Simulation summary

Task: estimate the HSE result for the neutral sulfur vacancy in SnSCNF (Pnma) (40 atoms per supercell).
Answer: calculated maximum gap around the Fermi energy 3.718 eV and calculated HOMO-LUMO energy gap ΔEHL 3.718 eV

Task: estimate the GGA-PBEsol result for a neutral oxygen interstitial defect in HfIrRh2 (P4/mmm) (32 atoms per supercell).
Answer: D(E) averaged from about 0.4 eV below to about 0.4 eV above EF 0.767 states/eV per atom

Q: What does HSE give for Zn substituting for Ag in BaAg2F8 (I422) (1 in 6)?
A: The calculated maximum gap around the Fermi energy is 2.099 eV, the calculated HOMO-LUMO energy gap ΔEHL is 2.099 eV, the M_tot per cell is 1 μ_B and the max. atomic spin moment ms is 0.301 μ_B.

Task: estimate the HSEsol result for the (100) surface of SrMg2Zn2 (I4/mmm) (6.6 Å film).
Answer: calculated energy band gap 0.00 eV